Calculated properties

Task: estimate the r2SCAN+rVV10 with HSE06 band edges result for the SrSi6N8(100)/BaSnO3(100) heterojunction.
Answer: valence band offset ΔE_v (positive if lower in BaSnO3) 1.79 eV and conduction band offset ΔE_c (positive if lower in BaSnO3) 3.65 eV

Task: estimate the r2SCAN+rVV10 with HSE06 band edges result for the hexagonal BN(0001)/KO(110) heterojunction.
Answer: valence band offset ΔE_v (positive if lower in KO) -1.02 eV and conduction band offset ΔE_c (positive if lower in KO) 0.264 eV

Task: estimate the r2SCAN+rVV10 with HSE06 band edges result for the CaTiO3(010)/Bi2TeO6(010) heterojunction.
Answer: valence band offset ΔE_v (positive if lower in Bi2TeO6) -0.0958 eV and conduction band offset ΔE_c (positive if lower in Bi2TeO6) 0.865 eV

Task: estimate the r2SCAN+rVV10 with HSE06 band edges result for the rhombohedral MoS2(0001)/PtO2(110) heterojunction.
Answer: valence band offset ΔE_v (positive if lower in PtO2) 1.23 eV and conduction band offset ΔE_c (positive if lower in PtO2) 0.527 eV

Task: estimate the r2SCAN+rVV10 with HSE06 band edges result for Fm-3m BaO(100) on F-43m BN(100).
Answer: valence band offset ΔE_v (positive if lower in BN) -1.29 eV and conduction band offset ΔE_c (positive if lower in BN) -3.86 eV

Task: estimate the r2SCAN+rVV10 with HSE06 band edges result for Pm-3m ScF3(100) on C2/c Li3TaO4(001).
Answer: valence band offset ΔE_v (positive if lower in Li3TaO4) -2.07 eV and conduction band offset ΔE_c (positive if lower in Li3TaO4) 0.566 eV

Q: What does r2SCAN+rVV10 with HSE06 band edges give for P42/nmc ZrO2(001) on Pm-3m Mg3NF3(100)?
A: The valence band offset ΔE_v (positive if lower in Mg3NF3) is -2.65 eV and the conduction band offset ΔE_c (positive if lower in Mg3NF3) is -2.44 eV.

Task: estimate the r2SCAN+rVV10 with HSE06 band edges result for the LaOS(110)/SrS(100) heterojunction, fit 2.
Answer: valence band offset ΔE_v (positive if lower in SrS) 0.872 eV and conduction band offset ΔE_c (positive if lower in SrS) -0.0306 eV

Q: What does r2SCAN+rVV10 with HSE06 band edges give for the BaS3(001)/Ba2OTe(001) heterojunction?
A: The valence band offset ΔE_v (positive if lower in Ba2OTe) is -1.38 eV and the conduction band offset ΔE_c (positive if lower in Ba2OTe) is -1.35 eV.

Task: estimate the r2SCAN+rVV10 with HSE06 band edges result for I-42d CaGeN2(100) on Fddd Sc2S3(001).
Answer: valence band offset ΔE_v (positive if lower in Sc2S3) -0.0607 eV and conduction band offset ΔE_c (positive if lower in Sc2S3) 2.02 eV

Task: estimate the r2SCAN+rVV10 with HSE06 band edges result for P-3m1 BaMg2As2(0001) on P21 Te2O5(001), fit 3.
Answer: valence band offset ΔE_v (positive if lower in Te2O5) 2.85 eV and conduction band offset ΔE_c (positive if lower in Te2O5) 1.09 eV

Q: What does r2SCAN+rVV10 with HSE06 band edges give for the monoclinic ZrO2(110)/LuNbO4(010) heterojunction?
A: The valence band offset ΔE_v (positive if lower in LuNbO4) is 1.06 eV and the conduction band offset ΔE_c (positive if lower in LuNbO4) is 1.06 eV.

Q: What does r2SCAN+rVV10 with HSE06 band edges give for the BiO2(111)/ZrSe2(0001) heterojunction?
A: The valence band offset ΔE_v (positive if lower in ZrSe2) is -1.46 eV and the conduction band offset ΔE_c (positive if lower in ZrSe2) is -0.000585 eV.

Q: What does r2SCAN+rVV10 with HSE06 band edges give for the GaP(110)/PbS(100) heterojunction?
A: The valence band offset ΔE_v (positive if lower in PbS) is -0.386 eV and the conduction band offset ΔE_c (positive if lower in PbS) is 1.38 eV.

Q: What does r2SCAN+rVV10 with HSE06 band edges give for Fm-3m NaCl(100) on Pbam Bi2Al4O9(001)?
A: The valence band offset ΔE_v (positive if lower in Bi2Al4O9) is -1.43 eV and the conduction band offset ΔE_c (positive if lower in Bi2Al4O9) is 1.40 eV.

Task: estimate the r2SCAN+rVV10 with HSE06 band edges result for the KCl(100)/BaSnO3(110) heterojunction, fit 2.
Answer: valence band offset ΔE_v (positive if lower in BaSnO3) -0.415 eV and conduction band offset ΔE_c (positive if lower in BaSnO3) 3.59 eV